Cs2PbO3 (cesium lead oxide) (space group Cmcm) was studied in r2SCAN+rVV10, where its crystal density equals 6.53 g/cc, its decomposition energy ΔEd (compound minus competing phases) equals -70 meV atom⁻¹ and its atomization energy per atom equals 3.63 eV/atom. Within evGW0, Na2ZnS2 (space group Ibam) is found to have a calculated bandgap energy of 4.7 eV. Within r2SCAN, Y2Ni17 (space group P63/mmc) is found to have an E_f of -0.2 eV/atom. BaAu2O2 (space group I41/amd) was studied in r2SCAN+rVV10, where its magnetization M equals 0.0 μ_B/atom. chalcopyrite ZnSnN2 (space group I-42d) was studied in HSE06, where its calculated minimum direct energy gap equals 1.17 eV. FeNbI6 (iron niobium iodide) (space group P-31m) was studied in r2SCAN+U+rVV10 (remark: the magnetic order is undecided), where its energetic preference for ferromagnetism over the lowest-lying alternative ordering equals 0.0 meV per magnetic atom. Within HSE06, BeLi3BrF4 (space group R3m) is found to have a calculated minimum direct energy gap of 7.45 eV. Within r2SCAN, BiCuF6 (bismuth copper fluoride) (space group P21/c) is found to have a magnetization M of 0.0 μ_B/atom. K2BrCl (space group Cm) was studied in HSEsol, where its magnetization M equals 0.0 μ_B/atom. KFeCl4 (potassium tetrachloridoferrate(III)) (space group P21/c) was studied in r2SCAN+U+rVV10, where its calculated minimum direct energy gap equals 2.13 eV. Li2Cu5S5 (lithium copper sulfide) (space group P3m1) was studied in PBEsol, where its magnetization M equals 0.0 μ_B/atom. intermetallic TiIrGa (space group P63/mmc) was studied in PBE, where its calculated bandgap energy equals 0.0 eV. Within HSE06+D3, NaBiO2 (sodium bismuth oxide) (space group Pm) is found to have a magnetization M of 0.0 μ_B/atom. Ag3SI (space group R3) was studied in HSE06+D3, where its magnetization M equals 0.0 μ_B/atom. Within PBE, Ti3C (titanium carbide) (space group P-3m1) is found to have a crystal density of 4.49 g/cc, a decomposition energy ΔEd (compound minus competing phases) of 58 meV atom⁻¹, an atomization energy per atom of 6.37 eV/atom and a density of states at the Fermi level of 0.83 per eV per atom. K2TcBr6 (potassium technetium bromide) (space group Fm-3m) was studied in r2SCAN+rVV10, where its V/N equals 30 Å³/atom.